{"formula": "InGaZnO4 with an amorphous structure", "case": "O atom (bonded to 1 In and 2 Ga; 3.40 Å from the defect) at interstitial H (charge +1; as a hydroxyl; nearest metals Ga at 2.4 Å, Ga at 2.7 Å, Zn at 2.7 Å, Ga at 2.8 Å and Ga at 3.2 Å)", "xc": "HSE06 on r2SCAN geometries", "remark": "such values missed their lab check; a learned potential made the glass; includes a lasting rearrangement of the glass", "C_Q(¹⁷O) [MHz]": 5.31}